Simulation summary

bismuth copper sulfide Bi5Cu4S10 (C2/m, no. 12) by r2SCAN -> magnetic moment 0.00 μB per atom